* NiSi2 (Fm-3m), Pt migration by the vacancy mechanism, on Si's site, paired with a vacancy of Si: r2SCAN (remark: not checked against measurements; a lower, disordered structure isn't counted; may not be converged with the cell's size) binding energy of the solute–vacancy pair (positive values mean binding) -0.24 eV
* rutile TiO2 (P42/mnm), W on Ti's site, net spin 0 μB at charge +2 and 1 μB at charge +1: DD-r2SCAN (remark: depends on the cell's size; the host also self-traps holes; such barriers missed their lab check, and real ones can be far lower) classical hole capture barrier at charge +1 from the configuration coordinate diagram 1.18 eV
* Nb4N3 (I4/mmm), In migration by the vacancy mechanism, on Nb's site, paired with a vacancy of Nb: r2SCAN (remark: this method missed its lab check) activation energy of diffusion at a fixed vacancy concentration 3.29 eV
* gas-phase protolysis Sc(Me-amd)3 + CH3OH → Sc(Me-amd)2(CH3O) + HMe-amd, HMe-amd: N,N'-dimethylacetamidine, Me-amd: N,N'-dimethylacetamidinate: r2SCAN-D4//ωB97X-D3(BJ) (remark: the same calculation in ωB97M-V missed its lab check on activation energies; the saddle lies below the separated products) Δ‡H at 298 K (singlet PES, referenced to separated reactants) -61.0 kJ mol⁻¹
* gas-phase ion-pair formation e⁻ + SnH3(NMe2) → SnH3⁻ + NMe2⁺ (rearranged) + e⁻: CCSD(T)//ωB97X-D3(BJ) (remark: not checked against measurements) thermochemical reaction threshold ΔE(0 K) 6.47 eV
* amorphous gallium zinc oxide with an atomic Ga:Zn ratio of 1:2, O atom (bonded to 1 Ga and 2 Zn; to 1 Ga and 3 Zn without the defect; 3.20 Å from the defect) at an O vacancy holding one H (charge +1; as H on metal; the missing O was bonded to 4 Zn; nearest metals Zn at 1.7 Å, Zn at 1.9 Å, Zn at 2.1 Å, Zn at 2.4 Å and Zn at 3.4 Å): r2SCAN (remark: such values missed their lab check; a learned potential made the glass) ¹⁷O quadrupole coupling constant (C_Q) 4.80 MHz, asymmetry parameter of the nuclear quadrupole interaction 0.32
* an intermediate of the gas-phase ligand exchange RuOF4 + AlI3 → RuOF3I + AlFI2, singlet, with both the old and the new bonds: ωB97X-D3(BJ) molar entropy at 298 K and 1 bar referenced to the isolated reactants -161.0 J/(mol K), sum of Hirshfeld charges on the atoms of the first reactant -0.15 e
* amorphous InGaZnO4 capped with amorphous SiO2 (model no. 2), added Cu atom (bonded to 2 O at 1.82 to 1.87 Å and 1 H at 2.04 Å; 4.7 Å into the amorphous InGaZnO4 from the interface) at Cu on Ga's site with added H (charge -1; 3.7 Å into the amorphous InGaZnO4 from the interface) in a stack: PBEsol ΔSCF on HSE06 geometries (remark: atoms' shifts narrowly missed their lab check; one small model of the interface; includes a wider rearrangement of the stack; a lower structure may be missing) ΔEB(Cu 2p) relative to CuCl(g) (solid from E_VBM of a-InGaZnO4, gas from E_vac) -9.11 eV
* V2N (P-31m), Fe migration by the vacancy mechanism, on V's site, paired with a vacancy of V: RPBE on r2SCAN geometries local magnetic moment on Fe in the transition state 1.08 μB
* bare Rh(111), surface Rh atom (bonded to 9 Rh, and to 2 C of the adsorbate; level with the adsorbate-free surface's top heavy atom; one of 3 alike) beside the adsorbed product of the step C5H5* → C5H4* + H* (earlier: Cp is adsorbed alone), coverage 1.01 per nm²: r2SCAN on r2SCAN+rVV10 geometries (remark: the product may have lower forms) ground-state partial charge on Rh from Bader analysis 0.09 e, net Bader charge of the core-ionized rhodium atom, core-hole charge included -0.05 e, range (max − min) of Rh 3d5/2 shifts over like atoms in the initial-state approximation 0.20 eV
* reaction SiCl4* → SiCl3* + Cl* on Ru/Si-terminated CsCl-type RuSi(110) with 2.1 trimethylenemethane (tmm) per nm² preadsorbed, 0.97 nm² cell, tmm: trimethylenemethane: RPBE//rev-vdW-DF2 (remark: DFT didn't follow the whole path) transition-state energy relative to the gas-phase reactant 1.48 eV
* a-In–Ga–Zn–O with cation ratio In:Ga:Zn = 2:3:1, O atom (bonded to 2 In and 2 Ga; to 1 In and 2 Ga without the defect; 3.08 Å from the defect) at interstitial H (charge -1; as a hydroxyl; nearest metals In at 2.6 Å, In at 2.7 Å, In at 2.7 Å, In at 2.8 Å and In at 2.9 Å): r2SCAN (remark: not checked against measurements; a learned potential made the glass; it may ionize in a larger cell; metals trap two of the electrons, and in HSE06 such forms are almost never as stable as charge +1; includes a lasting rearrangement of the glass; without the cell's charged background, about 0.2 eV higher per unit of positive charge; with the core hole its sign may differ) O 1s BE shift (initial state only) vs. mean O BE of the defect-free film -0.02 eV, change in the atom's initial-state O 1s binding energy on introducing the defect 0.24 eV
* β-Si3N4(0001) passivated by 6.0 NH2 and 6.0 NH per nm², etch step (*N)2SiF2 + HF(g) + NH3(g) → (*N)SiF3 + *NH + NH3(g) (HF breaking the Si-N back bond, with NH3 as the proton's relay; once the site has reacted with 1 HF; the site also has a dative bond to *NH2), cell area 1.50 nm²: rev-vdW-DF2//r2SCAN+rVV10 (remark: not checked against measurements; other bonds change too) energy of the separated products relative to the separated reactants, at the most favourable site found -1.47 eV
* IGZO, oxygen recoil atom, layered Ga/Zn-ordered structure (b < a < c), PKA bonded to 1 Ga and 3 In, 182-atom supercell at 0 K, recoil along [1 -0.25 -0.31], 65° from aiming at a bonded neighbour, passing 0.7 Å from the O atom 4.5 Å ahead, one trajectory after a 13.1 eV recoil: r2SCAN molecular dynamics number of surviving Ga vacancies 0.00, number of surviving In vacancies 0.00, number of surviving O vacancies 1, number of surviving Zn vacancies 0.00, number of displaced atoms remaining (interstitial, off-site or antisite) 2, number of atoms that replaced another atom of the same element 0.00
* a-In–Ga–Zn–O with cation ratio In:Ga:Zn = 2:1:3, O atom (bonded to 2 In and 2 Zn; 3.49 Å from the defect) at interstitial H (charge -1; as a hydroxyl; nearest metals Zn at 2.4 Å, Ga at 2.4 Å, In at 2.6 Å, In at 2.8 Å and Zn at 3.0 Å): r2SCAN (remark: not checked against measurements; a learned potential made the glass; metals trap two of the electrons, and in HSE06 such forms are almost never as stable as charge +1; without the cell's charged background, about 0.2 eV higher per unit of positive charge; with the core hole its sign may differ) O 1s BE shift (initial state only) vs. mean O BE of the defect-free film 0.22 eV, change in the atom's initial-state O 1s binding energy on introducing the defect 0.07 eV
* h-BN (P63/mmc), Mg on B's site next to N on B's site, at the measured lattice, charge +2, spin 1/2, about C1 symmetry, nucleus: N with 2 B at 1.43 Å and 1 Mg at 1.97 Å, with the most spin: r2SCAN on HSE06 geometries e²Qq/h (¹⁴N) 3.66 MHz, integrated spin magnetization in the atom's Voronoi volume 0.602 electrons